Calculated properties

| formula | symmetry | case | theory | remark | result |
|---|---|---|---|---|---|
| rock-salt NaF | Fm-3m | Pb substituting for Na, 1 in 16 | DFT-PBE | - | net spin magnetic moment per cell 1 μ_B; maximum local spin moment 0.118 μ_B |
| Al4As3Bi | P3m1 | neutral As vacancy (site 1 of 3), 32-atom cell | DFT-PBE | doubtful | net spin magnetic moment per cell 0.000 μ_B; maximum local spin moment 0.000 μ_B |
| M'-type TaYO4 | - | O-site N (4-fold site), with 6.25% nitrogen | DFT-PBE | - | net spin magnetic moment per cell 1 μ_B; maximum local spin moment 0.483 μ_B |
| HfZrSnSe6 (hafnium zirconium tin selenide) | No. 156 | Se-site As (site 6 of 6), substitution level 1/24 | DFT-PBE | doubtful | net spin magnetic moment per cell 0.278 μ_B; maximum local spin moment 0.065 μ_B |
| low cristobalite (SiO2) | - | neutral H interstitial, periodic cell with 24 atoms | DFT-PBEsol | - | net spin magnetic moment per cell 1 μ_B; maximum local spin moment 0.365 μ_B |
| InGaAl2N4 | P-42m | neutral In vacancy, 32-atom cell | DFT-PBEsol | - | net spin magnetic moment per cell 3 μ_B; maximum local spin moment 0.460 μ_B |
| SnSi4C5 | No. 156 | neutral C-site vacancy (site 4 of 5), periodic cell with 30 atoms | HSE03 | doubtful: the moment doesn't fit the electron count, so bands are partly filled on this k-mesh | net spin magnetic moment per cell 0.667 μ_B; maximum local spin moment 0.063 μ_B |
| monoclinic CsHSO4 | - | O-site F (site 3 of 4), substitution level 1/16 | mBJ | - | net spin magnetic moment per cell 1 μ_B; maximum local spin moment 0.335 μ_B |
| tetragonal TiPbO3 | No. 99 | Pb-site Ag, with 25% silver | TASK | doubtful | net spin magnetic moment per cell 0.005 μ_B; maximum local spin moment 0.001 μ_B |
| KRbH2 (potassium rubidium hydride) | No. 123 | H-site O, with 12.5% oxygen | DFT-PBEsol | doubtful: the moment doesn't fit the electron count, so bands are partly filled on this k-mesh | net spin magnetic moment per cell 0.677 μ_B; maximum local spin moment 0.230 μ_B |
| Na3CaYSe4 (sodium calcium yttrium selenide) | No. 215 | neutral Ca on the Y site, periodic cell with 36 atoms | rSCAN | - | net spin magnetic moment per cell 0.998 μ_B; maximum local spin moment 0.085 μ_B |
| β-Si3N4 | P63/m | O substituting for N (site 1 of 2), 1 in 16 | DFT (LDA) | doubtful | net spin magnetic moment per cell 0.000 μ_B; maximum local spin moment 0.000 μ_B |
| Bi2TiMoO8 (bismuth titanium molybdenum oxide) | No. 5 | neutral O-site vacancy (site 2 of 4), periodic cell with 24 atoms | DFT (LDA) | doubtful: the moment doesn't fit the electron count, so bands are partly filled on this k-mesh | net spin magnetic moment per cell 0.629 μ_B; maximum local spin moment 0.362 μ_B |
| Cd4SSe2Te | No. 6 | neutral Cd-site vacancy (site 3 of 4), periodic cell with 32 atoms | PBE0 | doubtful | net spin magnetic moment per cell 0.005 μ_B |
| PNbS4 | I-4 | Mo substituting for Nb, 1 in 8 | DFT-PBE | doubtful: the moment doesn't fit the electron count, so bands are partly filled on this k-mesh | net spin magnetic moment per cell 1.144 μ_B; maximum local spin moment 0.569 μ_B |
| Al2TaNbO8 (aluminum tantalum niobium oxide) | No. 30 | Ta-site W, substitution level 1/4 | DFT (LDA) | - | net spin magnetic moment per cell 1.003 μ_B; maximum local spin moment 0.617 μ_B |